r²SCAN run on Ca3NCl3 (space group P2_1/m, monoclinic) finished: mh* along b = 7.7 m0, a-axis hole effective mass = 35 m0
r²SCAN+rVV10 run on PbGe3S4 (space group Pm, monoclinic) finished: mh* (15° from a) = 0.64 m0, mh* along b = 0.72 m0, valence-band hole effective mass at an angle of 15° to the reciprocal axis c* = 3.5 m0
r²SCAN+rVV10 run on C11H18N4O2S2 (space group P-1, triclinic) finished: hole eff. mass (20° from [1−1−1]) = 4.0 m0, hole eff. mass (17° from [111]) = 4.3 m0, hole eff. mass (14° from [01−1]) = 12 m0
r²SCAN+rVV10 run on C6H13Cl2NO5 (space group P2_1, monoclinic) finished: mh* along b = 45 m0
r²SCAN+U+rVV10 run on PbMn3Br8 (space group R-3m) finished: hole effective mass in the ab plane = 1.6 m0, c-axis hole mass mh,c = 10 m0
r²SCAN+rVV10 run on CdSrBaAs2 (space group Cmc2_1, orthorhombic) finished: a-axis hole effective mass = 0.25 m0, mh* along b = 0.62 m0, c-axis hole mass mh,c = 1.1 m0
r²SCAN run on NaLuC2O6 (space group C2/c, monoclinic) finished: mh* along b = 5.2 m0, mh* (8° from a) = 5.7 m0, valence-band hole effective mass at an angle of 8° to the reciprocal axis c* = 41 m0
r²SCAN+rVV10 run on C8H20N6NiS2 (space group P-1, triclinic) finished: mh* (7° from a) = 8.3 m0, hole eff. mass (6° from [011]) = 47 m0
r²SCAN run on Zn2SrNa2S4 (space group C2/m, monoclinic) finished: mh* along b = 0.40 m0, a-axis hole effective mass = 4.5 m0, hole effective mass perpendicular to the ab plane = 38 m0
r²SCAN+U run on MoW4O12 (space group P1, triclinic) finished: hole eff. mass (2° from [110]) = 1.0 m0, hole eff. mass (26° from [1−10]) = 11 m0, hole eff. mass (10° from [1−1−1]) = 31 m0
r²SCAN+U+rVV10 run on TiBrCl (space group Pmn21) finished: a-axis hole effective mass = 7.0 m0, mh* along b = 10 m0
r²SCAN+rVV10 run on SnBiS2Cl (space group C2/m, monoclinic) finished: hole eff. mass (3° from [10−1]) = 0.32 m0, mh* along b = 0.47 m0, hole eff. mass (19° from [101]) = 0.68 m0
r²SCAN+rVV10 run on C8H10CuN8O6 (space group P-1) finished: hole eff. mass (14° from [01−1]) = 26 m0, mh* (22° from a) = 42 m0
r²SCAN run on CrAlIn2S6 (space group C2/c, monoclinic) finished: mh* (3° from a) = 0.81 m0, mh* along b = 1.1 m0, valence-band hole effective mass at an angle of 3° to the reciprocal axis c* = 4.6 m0
r²SCAN+rVV10 run on Tl3US4 (space group Cmmm) finished: c-axis hole mass mh,c = 0.48 m0, a-axis hole effective mass = 0.65 m0, mh* along b = 36 m0
r²SCAN+U run on NiSnTaO6 (space group P42nm) finished: hole effective mass in the ab plane = 1.7 m0, c-axis hole mass mh,c = 1.5 m0